DFT results

We ran r²SCAN+rVV10 on a C atom (in a molecule with no bond to the surface; bonded to 3 H and C; one of 3 alike) of intact adsorbed GaEt3 on CH3-functionalized a-SiO2 with 4.1 Si-CH3 sites per nm² (coverage 0.69 per nm²) (remark: one small patch, and a learned potential made the glass) and found that its min. C-H bond distance is 1.09 Å, its length of the longest carbon–hydrogen bond is 1.10 Å, its bonded C–C distance is 1.53 Å and its height relative to the topmost heavy atom of the surface before adsorption is 1.4 Å.